First-principles data

r²SCAN predicts that the (10-11) surface of Tb3Co11B4 (space group P6/mmm) (ending in Co over TbCo2B2) has a vacuum work function of 4.12 eV.
r²SCAN predicts that the (111) surface of LiMg2Tl (space group Fm-3m) (ending in half a plane of Li over Mg) has a vacuum work function of 2.85 eV.
r²SCAN gives the (130) surface of Ti₃SiC (space group Cmcm) (outermost layer Si, subsurface Ti) a vacuum work function of 4.20 eV.
r²SCAN predicts that the (101̄0) surface of LaPdTl (space group P6̄2m) (outermost layer LaPdTl, subsurface Tl) has a vacuum work function of 3.40 eV.
r²SCAN predicts that the (101) surface of YPd₂Ge₂ (space group I4/mmm) (outermost layer Y, subsurface Pd) has a vacuum work function of 2.72 eV.
r²SCAN predicts that the (101) surface of La4Ni3O10 (space group I4/mmm) (ending in NiO over O, NiO, O and La) has a vacuum work function of 4.30 eV.
r²SCAN predicts that the (0001) surface of SrAg₅ (space group P6/mmm) (outermost layer 3 Ag, subsurface SrAg₂) has a vacuum work function of 4.12 eV.
r²SCAN predicts that the (101) surface of CaNi₅Ge₃ (space group P4/mbm) (outermost layer a half layer of Ni, subsurface 2 Ni and NiGe₂) has a vacuum work function of 4.10 eV.
r²SCAN predicts that the (0001) surface of CrRhAs (space group P6̄2m) (outermost layer Rh₃As₂, subsurface Cr₃As) has a vacuum work function of 5.02 eV.
r²SCAN gives the (0001) surface of HfPdGa (space group P6̄2c) (outermost layer Hf₃Pd, subsurface Pd) a vacuum work function of 3.86 eV.
r²SCAN predicts that the (201̄) surface of Mo₂As₃ (space group C2/m) (outermost layer As, subsurface As and Mo) has a vacuum work function of 5.33 eV.
r²SCAN predicts that the (100) surface of WMo₅Al₂ (space group P4̄m2) (outermost layer a half layer of Mo, subsurface Mo₂Al) has a vacuum work function of 4.26 eV.
r²SCAN gives the (001) surface of SrIrIn₅ (space group P4/mmm) (outermost layer SrIn, subsurface 2 In) a vacuum work function of 2.92 eV.
r²SCAN gives the (101̄1) surface of Zr₃Pd₄ (space group R3̄) (outermost layer a half layer of Pd, subsurface Pd and Zr) a vacuum work function of 3.81 eV.
r²SCAN predicts that the (011) surface of TiRuSi (space group Ima2) (outermost layer 2 Ru, subsurface 2 Si and Ti) has a vacuum work function of 4.29 eV.
r²SCAN gives the (103) surface of ThGeSe (space group I4/mmm) (outermost layer Ge, subsurface Se) a vacuum work function of 4.36 eV.
r²SCAN predicts that the (001) surface of NaLi₃Ge₂ (space group Pnma) (outermost layer Na, subsurface Ge) has a vacuum work function of 3.12 eV.
r²SCAN predicts that the (210) surface of CrAl2 (space group Pnma) (ending in CrAl2 over CrAl2) has a vacuum work function of 4.30 eV.
r²SCAN predicts that the (001) surface of nickel monophosphide (space group Cmc2₁) (outermost layer a half layer of P, subsurface P) has a vacuum work function of 5.27 eV.
r²SCAN predicts that the (100) surface of CuAl (space group C2/m) (outermost layer Al, subsurface Cu) has a vacuum work function of 4.41 eV.
r²SCAN gives the (101̄0) surface of chromium arsenide (space group P6₃/mmc) (outermost layer As, subsurface 2 Cr) a vacuum work function of 5.29 eV.
r²SCAN gives the (100) surface of La5Rh4 (space group Pnma) (ending in Rh over 2 La and 2 La) a vacuum work function of 2.67 eV.
r²SCAN gives the (210) surface of Y₃AlC (space group Pm3̄m) (outermost layer Y₂C, subsurface YAl) a vacuum work function of 2.89 eV.
r2SCAN+rVV10 predicts that the (001) surface of BiGe₄Te₅ (space group Immm) (outermost layer Ge, subsurface Te, Te, Ge and Ge) has a vacuum work function of 4.45 eV.